SnSb2S2Te2 (R3m, No. 160), selenium-for-tellurium substitution (SeTe) (3-fold site), 1/8 substitution by rev-vdW-DF2 -> substitution energy -0.11 eV